Computed values

Crystal & Space group & System & Theory & Remark & Minimum Cd-Te bond length at the Cd core [Å] & Maximum Cd–Te bond length at the Cd core [Å] \\
\hline
cadmium telluride (CdTe) & F$\bar{4}$3m, No. 216 & 90° Shockley partial, Burgers vector 1/6⟨112⟩, line along ⟨110⟩, glide plane (111), core structure: glide set, unreconstructed, dipole array with cores 22 Å apart & r²SCAN & not checked against measurements; the cell has little or no gap, so it may not be converged & 2.72 & 2.98 \\